Calculated properties

According to LDA, Al₀.₇₅Sc₀.₂₅N (wurtzite), Si content 6.25% of cation sites, compensating cation vacancies 2.08% of cation sites ((0001) film at +2% biaxial strain, one quasi-random Al32Sc12Si3N48 cell, single domain) (remark: not checked against measurements) has an elastic constant C11 of 299 GPa, an elastic constant C12 of 133 GPa, an elastic constant C13 of 122 GPa, an elastic constant C33 of 165 GPa and an elastic constant C44 of 111 GPa.

According to HSE06-D3(BJ)//r²SCAN+rVV10, the reaction [C2H3O2]* + HfCp2Cl2 → Cl* + [C2H3O2]Hf(C5H5)2Cl (HfCp2Cl2 = dichlorobis(cyclopentadienyl)hafnium) at a full inhibitor layer of acetic acid (bound by AcOH + OH* → C2H3O2* + H2O; 3.4 per nm²), less one molecule per cell, on a-SiO₂ with an OH site density of 4.1 sites/nm² (1.45 nm² cell) (remark: not checked against measurements; one patch of a glass that a learned potential made; the slab has a lower form) has a transition-state energy (relative to the separated reactants) of 1.46 eV, an activation barrier (from the adsorbed state) of 2.55 eV, a reaction energy (from the separated reactants to the adsorbed products) of -0.28 eV and a reaction energy (from the separated reactants to the separated products) of 0.50 eV.

At the PBEsol on r²SCAN geometries level, vacancy-assisted Mg migration in RuAl (Pm3̄m) (on Al's site, paired with a vacancy of Al) (remark: not checked against measurements; a structure wasn't relaxed in its final electronic state; an upper bound; activation energies built on it missed their lab check) shows a migration barrier (in all three dimensions) of 3.43 eV and a top of the highest hop in which the guest moves (above the lowest guest-vacancy pair) of 3.23 eV.

At the r²SCAN level, interstitial Cu in a-Si:H with 10 at.% H (charge 0, mean over cells) (remark: not checked against measurements; a learned potential made the glass; charge or spin leaves the guest in some cells; a saddle is unconfirmed) shows a barrier to migrate 10 Å from its lowest site of 1.28 eV.

According to rev-vdW-DF2, P_Ti in C49-TiSi₂(021) (Si termination, site depth 4.5 Å) (axes a < c < b, P relaxes off the site) (remark: the real surface would probably be partly covered by its own adatoms; metastable, as a structure with a displaced host atom lies over 1 eV lower) has a height of P above the clean surface's top atoms of -4.77 Å, a displacement of P from the lattice site of 0.85 Å, a distance from P to the nearest Si of 2.36 Å, a distance from P to the nearest Ti of 2.60 Å, a Bader charge of P of -1.05 e and a largest displacement of a host atom of 0.23 Å.

At the r²SCAN level, a Ge interstitial defect in c-Si (net spin 1 μB at charge +1 and 0 μB at charge 0, in a metastable form at charge +1) (remark: one charge is never the lowest (negative U); one vibration describes it poorly; such values missed their lab check) shows a Huang Rhys factor (charge +1, from the geometry of charge 0) of 24, an effective phonon energy (charge +1, along the +1/0 configuration coordinate) of 10 meV, a Huang Rhys factor (charge 0, from the geometry of charge +1) of 23, an effective phonon energy (charge 0, along the +1/0 configuration coordinate) of 14 meV and an emission width at 0 K (electron capture at charge +1) of 0.11 eV.

According to ωB97M(2)//PBE0-D3(BJ), the gas-phase reaction CH3 → CH2 + H has a bond dissociation enthalpy at 298 K of 459.3 kJ/mol.

At the r²SCAN+rVV10 level, the ligand transfer F* + SiCl4 → Cl* + SiFCl3, which hands Cl to a top Hf atom (originally bonded to 6 F) on HfF4(100) (1.52 nm² cell) shows a zero-point correction to the activation barrier (from the adsorbed state) of -0.01 eV, a zero-point correction to the transition-state energy (relative to the separated reactants) of 0.02 eV, a zero-point correction to the adsorption energy before reaction of 0.03 eV and a zero-point correction to the reaction energy (from the separated reactants to the separated products) of 0.01 eV.